DFT results

Formula; Symmetry; Case; lab value; Functional; Remark; Result
Zn2SSe; P3m1; -; -; HSE06@PBE; -; theoretical min. direct gap 2.626 eV
In3AlB2N6; Cm; -; -; r2SCAN; -; "unit-cell parameter a 12.05 Å; unit-cell edge length b 3.164 Å; c-axis length 7.237 Å; mass per unit volume 5.923 g/cc; mean distance to the closest neighbouring atom 1.740 Å; lattice angle β of the conventional cell 104.3 °"
W2O3Se3; Cmmm; on the lattice of W2O3S3; -; PBEsol; -; "mean distance to the closest neighbouring atom 2.051 Å; average of the 2 shortest interatomic distances from the Se site 2.364 Å"
bismuth aluminum oxide (BiAlO3); R32; -; BiAlO3 (perovskite, R3c): density = 8.201 g/cm³ (from unit-cell volume); PBEsol; -; "mass per unit volume 7.760 g/cc; mean distance to the closest neighbouring atom 2.017 Å; unit-cell parameter a 5.483 Å; c-axis length 14.00 Å; average of the 6 shortest interatomic distances from the Bi site 2.399 Å"
rock-salt PbTe; Fm-3m; -; electron mass = 0.21 m_e (halite, density-of-states); PBEsol; -; conduction-band effective mass 0.12 m_0
zirconium nitride (ZrN); P6_3/mmc; -; -; PBEsol; -; mean density of states in a window of roughly ±0.2 eV centred on E_F 0.310 states/eV per atom
ruthenium cobalt nickel silicide (RuCo3NiSi10); Cm; under uniaxial strain of -1% in the [010] direction; -; PBEsol; -; "mean density of states in a window of roughly ±0.4 eV centred on E_F 0.349 states/eV per atom; strain energy per atom 0.633 meV per atom; longitudinal stress in uniaxial tension (+) or compression (−) -1.565 GPa"
InGaSbAs; R3m; -; -; r2SCAN; -; "mass per unit volume 5.467 g/cc; mean distance to the closest neighbouring atom 2.620 Å; unit-cell parameter a 4.328 Å; c-axis length 21.41 Å; average of the 4 shortest interatomic distances from the Sb site 2.724 Å"
Ge4WSiO8; P2/m; -; -; PBEsol; -; mean density of states in a window of roughly ±0.4 eV centred on E_F 0.177 states/eV per atom
intermetallic TiPt4Al; F-43m; -; -; EAM (force field); -; "G_Hill 37.91 GPa; Hill-averaged Young's modulus 105.7 GPa; elastic modulus C11 211.9 GPa; elastic modulus C12 142.7 GPa; elastic modulus C44 40.27 GPa; VRH Poisson's ratio 0.394"
ordered CdS0.5Te0.5; P-4m2; +1.5% biaxial strain in (110), no Poisson relaxation; -; Stillinger-Weber (force field); without LO-TO splitting; highest optical phonon frequency at Γ 353 cm-1
Sr6Y2Cr4O15; C2; -; -; PBE+U; -; enthalpy of formation -2.91 eV per atom
Cd3Zn; Pm-3m; -; -; LAK; -; mean density of states in a window of roughly ±0.2 eV centred on E_F 0.352 states/eV per atom
hafnium molybdenum nitride (HfMoN2); P-3m1; -; -; PBEsol; -; "mass per unit volume 11.77 g/cc; mean distance to the closest neighbouring atom 2.206 Å; unit-cell parameter a 2.925 Å; c-axis length 5.757 Å; average of the 6 shortest interatomic distances from the Hf site 2.245 Å"
Al8Te2Se3S3; P3m1; -; -; r2SCAN+rVV10; -; theoretical min. direct gap 1.731 eV
In2Sc5N7; I-4m2; -; -; PBEsol; -; harmonic mean of the directional hole effective masses 1.170 m_0